Computed values

With PBEsol, we obtain for Hf2AuAl (space group I4/mmm) a calculated band gap of 0.00 eV.